First-principles data

* bare Ru(0001) slab, reaction Ru(dmbd)(CO)3 → Ru(dmbd)(CO)3* (between the inhibitors; Ru(dmbd)(CO)3 = tricarbonyl(2,3-dimethylbutadiene)ruthenium) at a full inhibitor layer of aniline (bound by aniline → C6H6N* + ½ H2; 1.9 per nm²), 1.57 nm² slab cell, gas phase at 10 Pa: transition-state theory on optB88-vdW//r²SCAN+rVV10 (remark: not checked against measurements; from a constrained structure, not a true saddle; other bonds change too; the top may be a constrained point on the way into the layer; with estimated vibrations) log10 of net reaction events per site per second at 150 °C, disregarding competing reactions 2.3, log10 of net reaction events per site per second at 250 °C, disregarding competing reactions 1.4, log10 of net reaction events per site per second at 350 °C, disregarding competing reactions 0.8